GGA-PBEsol predicts that the (11-20) L11 CuNi surface (film thickness 4.9 Å) has a work function Φ of 4.55 eV.